Computed values

crystal  system  theory  remark  quadrupole coupling C_Q of ¹⁷O [MHz]  field-gradient asymmetry η
non-crystalline InGaZnO4  O atom (bonded to 2 Ga and 2 Zn; 3.97 Å from the defect) at interstitial H (charge -1; as a hydroxyl; nearest metals Zn at 2.5 Å, Ga at 2.6 Å, Ga at 2.6 Å, Zn at 2.7 Å and In at 3.0 Å)  r2SCAN meta-GGA  such values missed their lab check; a learned potential made the glass; it may ionize in a larger cell; metals trap two of the electrons, and in HSE06 such forms are almost never as stable as charge +1; includes a lasting rearrangement of the glass  -2.58  0.49